First-principles data

NiAs-type CoSe, j: 0.44, double counting: fixed, kelvin: 600 by PBEsol+DMFT at 600 K with J = 0.44 eV and a fixed double counting, paramagnetic => gap in the paramagnetic DMFT spectral function 0.0 eV, mass enhancement m*/m from DFT+DMFT 1.8, DMFT electronic specific heat coefficient per formula unit 9.8 mJ/(mol K²), largest long-lived local moment of the paramagnet along a single axis from dynamical mean-field theory 0.5 μ_B, maximum root-mean-square z component of the instantaneous local moment in DMFT 1.40 μ_B
fluorite-type NbH2 (Fm-3m) by isotropic Eliashberg theory in r²SCAN => r2SCAN-based critical temperature within the isotropic Migdal–Eliashberg formalism 1.0 K
Co2NiW (Ama2, no. 40) by r2SCAN => net magnetization 0.0 μ_B/atom
Ag2CsInSb2 (P-3m1, no. 164) by r²SCAN+rVV10 => net magnetization 0.0 μ_B/atom
BCsO2 (Fd-3m, no. 227) by HSE06 => computed energy band gap 7.9 eV
C6Cs2FeHgN6 (Fm-3m, no. 225), no spin by r²SCAN+rVV10 => compression modulus 56 GPa
F8HfLi2Mn (I-4, no. 82) by spin-polarised G0W0@HSE06 => onset of empty d states above EC in HSE06-based G0W0 0.00 eV
Cu3S5Se (P21/c, no. 14) by r²SCAN+rVV10 => computed energy band gap 0.0 eV